Calculations on a (100)-oriented surface of ThCr2Si2-type BaPd2As2 (8.9 Å thick layer) with DFT-PBEsol yield a work function φ of 3.70 eV.
With DFT-PBE, we obtain for the (11-20) surface of TaSiC2 (P3m1) (6.4 Å film) a work function φ of 4.13 eV.
Calculations on a (10-10)-oriented surface of rhombohedral Zr2BC (R-3m) (3.9 Å thick layer) with DFT-PBE yield a work function φ of 3.51 eV.
Calculations on a neutral W monovacancy (V_W) in a sheet of TaWSe4 (36-atom supercell) with vdW-DF yield a work function φ of 5.46 eV.
With DFT-PBE, we obtain for a (001) film of TiSi2 (about 7 Å thick) a work function φ of 4.43 eV.
In experiments on Pd (Fm-3m), the work function is 5 eV (photoelectric). With DFT-PBE, we obtain for the (10-10) surface of hcp Pd (P63/mmc) (14.4 Å film) a work function φ of 5.20 eV.
With DFT-r2SCAN, we obtain for a (111)-oriented slab of GdPt3 (t ≈ 9 Å, outermost Gd atoms replaced with La) a work function φ of 3.24 eV.
With optB88-vdW, we obtain for a sheet of Ti5AlI2 (I4/mmm) (1 layer) a work function φ of 3.80 eV.
With DFT-PBEsol, we obtain for a (001) film of CoAl2 (about 8 Å thick, with Ga for the outermost Al) a work function φ of 4.07 eV.
With optB88-vdW, we obtain for a (010)-oriented surface of orthorhombic Hf2NiCu (Amm2) (6.4 Å thick layer) a work function φ of 3.77 eV.
With DFT-PBEsol, we obtain for a Sn dopant on a Sb site (Sn_Sb) in a sheet of BiSbTe3 (1 in every 4 substituted) a work function φ of 4.96 eV.
With DFT (LDA), we obtain for a 2D form of monoclinic HfSTe (C2/m) (layer count 1) a work function φ of 5.17 eV.
With vdW-DF-cx, we obtain for a (101)-oriented surface of tetragonal dinickel boride (I4/mcm) (6.4 Å thick layer) a work function φ of 5.04 eV.
Calculations on a 2D form of rhombohedral indium zinc sulfide (layer count 1) with r²SCAN+D3(BJ) (remark: doubtful) yield a work function φ of 4.05 eV.
With DFT (LDA), we obtain for a (010)-oriented slab of TiAl2 (t ≈ 12 Å, outermost Al atoms replaced with Si) a work function φ of 4.16 eV.
Calculations on a (110)-oriented surface of pyrite-type cobalt ditelluride (6.7 Å thick layer) with DFT (LDA) yield a work function φ of 4.96 eV.
With DFT-PBEsol, we obtain for a (010)-oriented surface of orthorhombic TaNbAsP (Imm2) (6.8 Å thick layer) a work function φ of 4.71 eV.
Experimentally, SnSe (Pnma) has a work function of 3.9 eV. Calculations on a (110)-oriented surface of NaCl-type tin(II) selenide (6.3 Å thick layer) with DFT-PBE yield a work function φ of 4.12 eV.
Calculations on a (111)-oriented surface of cubic Be3Mn (Pm-3m) (7.4 Å thick layer) with DFT-r2SCAN (remark: doubtful) yield a work function φ of 4.96 eV.
With DFT-HSE06, we obtain for a (100)-oriented surface of monoclinic Y2Sc2InN5 (C2/m) (4.8 Å thick layer) a work function φ of 3.22 eV.
With DFT-PBE, we obtain for a (010)-oriented surface of monoclinic Ni2GeSi (P2_1/m) (6.9 Å thick layer) a work function φ of 4.65 eV.
With DFT-r2SCAN, we obtain for a (110)-oriented surface of tetragonal TiMoN (I4_1md) (4.4 Å thick layer) a work function φ of 3.60 eV.
With DFT-PBE, we obtain for a (110)-oriented surface of fluorite-type Al2Cu (16.4 Å thick layer) a work function φ of 4.52 eV.
Calculations on a sheet of NbW2S6 (Cm) (2 layers) with PBE+D3(BJ) yield a work function φ of 5.82 eV.